We ran r2SCAN+rVV10 on a free-standing ZrO2 slab (parent phase: polar orthorhombic Pca21, orientation: (101), cation layers: 8) (polar axis c, bare) (remark: not checked against measurements; it may have no barrier to the lower form; only metastable) and found that its mean d(M–O_2c) at the P⁺ surface is 2.02 Å, its ⟨q_Bader⟩ of O_2c at the positive polar surface is -1.28 e, its mean d(M–O_3c) at the P⁺ surface is 2.15 Å and its ⟨q_Bader⟩ of O_3c at the positive polar surface is -1.32 e.
We ran r2SCAN+rVV10 on an m-Hf0.5Zr0.5O2 (001) slab in vacuum (P21/c, 7 cation layers) (Hf and Zr in alternate planes, bare) (remark: not checked against measurements) and found that its average bond length of 2-fold coordinated O at the surface with the lower vacuum level is 2.03 Å, its average Bader charge of O bonded to 2 cations at the surface with the lower vacuum level is -1.28 e, its average bond length of 3-fold coordinated O at the surface with the lower vacuum level is 2.05 Å, its average Bader charge of O bonded to 3 cations at the surface with the lower vacuum level is -1.28 e, its average bond length of 4-fold coordinated O at the surface with the lower vacuum level is 2.25 Å and its average Bader charge of O bonded to 4 cations at the surface with the lower vacuum level is -1.37 e.
When a free-standing (111) film of 5 cation layers cut from rhombohedral (R3) HfO2 (indexed on a 5.1 × 5.1 × 5.1 Å cell, with 1 × (OH⁻ added on the positive face and H⁺ added on the negative face) per 44 Å² cell, faces named by its polarization as cut) is calculated with r2SCAN+rVV10 (remark: not checked against measurements; the film left that phase as it relaxed, and what it became depends on the search), the mean d(M–O_2c) at the P⁺ surface is 2.01 Å, the ⟨q_Bader⟩ of O_2c at the positive polar surface is -1.28 e, the mean d(M–O_3c) at the P⁺ surface is 2.15 Å, the ⟨q_Bader⟩ of O_3c at the positive polar surface is -1.32 e, the mean d(M–O_4c) at the P⁺ surface is 2.17 Å and the ⟨q_Bader⟩ of O_4c at the positive polar surface is -1.34 e.